{"formula": "TiSi(210) slab with one Zr atom substituted at the Ti site 3.1 Å below its Si/Ti-terminated surface", "case": "lattice parameters b < c < a", "xc": "rev-vdW-DF2", "remark": "this method missed its lab check on pure metals", "substitution energy (Zr taken from solid Zr, Ti returned to solid Ti) [eV]": -0.14, "segregation energy (from the like site 5.1 Å deep, negative if this site is favored) [eV]": -0.10}
{"formula": "Mg substituting for one Si atom at a depth of 2.8 Å in Si/Ti-terminated C54-TiSi2(131)", "case": "indices refer to a cell with a < b < c", "xc": "BEEF-vdW on rescaled rev-vdW-DF2 geometries", "remark": "the same calculation in rev-vdW-DF2 missed its lab check on pure metals", "substitution energy (Mg taken from solid Mg, Si returned to solid Si) [eV]": 1.57, "segregation energy (from the like site 4.6 Å deep, negative if this site is favored) [eV]": -0.03}
{"formula": "Sc in place of one Ru atom 3.0 Å below the Ru(10-10) surface", "xc": "rev-vdW-DF2", "remark": "this method missed its lab check on pure metals", "substitution energy (Sc taken from solid Sc, Ru returned to solid Ru) [eV]": -0.55, "segregation energy (from the like site 4.6 Å deep, negative if this site is favored) [eV]": -0.20}
{"formula": "Zn in place of one Ti atom 4.5 Å below the Ti(0001) surface", "xc": "r²SCAN+rVV10 on rescaled rev-vdW-DF2 geometries", "remark": "the same calculation in rev-vdW-DF2 missed its lab check on pure metals; magnetic, but relaxed without spin", "substitution energy (Zn taken from solid Zn, Ti returned to solid Ti) [eV]": -0.40}
{"formula": "Mg in place of one Si atom 0.4 Å below the Sc-terminated ScSi(010) surface", "case": "axes c < a < b", "xc": "rev-vdW-DF2", "remark": "this method missed its lab check on pure metals", "substitution energy (Mg taken from solid Mg, Si returned to solid Si) [eV]": 1.78, "segregation energy (from the like site 5.4 Å deep, negative if this site is favored) [eV]": -0.64}
{"formula": "one scandium atom incorporated on the nickel sublattice of NiAl at 4.3 Å below the aluminum-terminated (100) face", "xc": "rev-vdW-DF2", "remark": "this method missed its lab check on pure metals; the clean slab may be magnetic", "substitution energy (Sc taken from solid Sc, Ni returned to ferromagnetic solid Ni) [eV]": 2.08}
{"formula": "single scandium solute atom on a substitutional site 2.2 Å below the (111) surface of rhodium", "xc": "rev-vdW-DF2", "remark": "this method missed its lab check on pure metals", "substitution energy (Sc taken from solid Sc, Rh returned to solid Rh) [eV]": -2.51, "segregation energy (from the like site 4.3 Å deep, negative if this site is favored) [eV]": -0.52}
{"formula": "Rh substituted for one Si atom in the top plane of the Si-terminated hexagonal MoSi2(10-11) surface", "xc": "r²SCAN+rVV10 on rescaled rev-vdW-DF2 geometries", "remark": "the same calculation in rev-vdW-DF2 missed its lab check on pure metals", "substitution energy (Rh taken from solid Rh, Si returned to solid Si) [eV]": 0.85, "segregation energy (from the like site 4.5 Å deep, negative if this site is favored) [eV]": -0.72}
{"formula": "TiN(100) surface with one Ti atom 2.2 Å below it replaced by Br", "xc": "r²SCAN+rVV10 on rescaled rev-vdW-DF2 geometries", "remark": "the same calculation in rev-vdW-DF2 missed its lab check on pure metals; metastable, as a structure with a displaced host atom lies over 1 eV lower", "substitution energy (Br taken from gaseous HBr minus ½ H2, Ti returned to solid Ti) [eV]": 10.93, "segregation energy (from the like site 4.2 Å deep, negative if this site is favored) [eV]": 0.85}
{"formula": "substitutional H on a top-layer site of the ferromagnetic Ni(100) surface", "case": "H in a side position in the vacancy, including vacancy formation", "xc": "r²SCAN+rVV10 on rescaled rev-vdW-DF2 geometries", "remark": "the same calculation in rev-vdW-DF2 missed its lab check on pure metals", "substitution energy (H taken from gaseous ½ H2, Ni returned to ferromagnetic solid Ni) [eV]": 0.00, "segregation energy (from the like site 5.2 Å deep, negative if this site is favored) [eV]": -1.41}